## rhombohedral Ba2P (R-3m, rhombohedral)
r²SCAN+rVV10 results
V/N: 50.0 Å^3/atom